DFT results

With DFT (r2SCAN), we obtain for Ag3TeF7 (#36) a crystallographic density Dx of 5.39 g/cm3.
With r²SCAN+U shifted to the HSE06 gap, we obtain for Cs2U(BO3)2 (#166) a photon energy hν at the 1 per micron onset of direct absorption of 3.82 eV, a calculated onset energy in excess of the band gap Eg of 0.77 eV, a photon energy hν at the 10 per micron onset of direct absorption of 5.87 eV, an α at 589 nm (direct transitions only) of 0.00 per μm and an ideal solar cell efficiency η (thickness L = 0.5 μm, direct absorption) of 0.5 %.
With r²SCAN+rVV10, we obtain for C2H7ClN4S (P21/c) a me* of 5.80 m_e.
Calculations on SnWF5 (C2/c) with r²SCAN+U yield a me* of 0.70 m_e.
With DFT (r2SCAN), we obtain for SrIr2Ga9 (#191) a mean Sr Bader volume of 20.8 Å3, a mean Ir Bader volume of 21.5 Å3 and a mean Ga Bader volume of 17.9 Å3.
With DFT (r2SCAN), we obtain for Zr3Rh2IrZn3 (#189) an electronic density of states N(EF) with SO coupling of 0.68 per eV per atom and a cohesive energy per atom with spin-orbit coupling (SOC) of 4.89 eV/atom.
Calculations on Hf4SiC2Sb (#187) with DFT (r2SCAN) yield a ratio of absorption cross-section to particle volume for a small sphere suspended in water at wavelengths of 400 to 700 nm of 15 μm²/μm³ and a ratio of absorption cross-section to particle volume for a small sphere suspended in water at wavelengths of 700 to 1350 nm of 6.4 μm²/μm³.
Calculations on DyFe6Ga6 (#71) with DFT (r2SCAN) yield a formation energy per atom of -0.28 eV/atom.